Calculated properties

When Ta on Zr's site next to Y on Zr's site in monoclinic ZrO2 (P21/c) (charge 0, atom: Y with 7 O at 2.16 to 2.33 Å, part of the defect) is calculated with PBEsol ΔSCF on r2SCAN geometries (remark: such values missed their lab check, which had only other elements), the Y 3d core-level shift with respect to Y_Zr in the -1 charge state is 0.24 eV.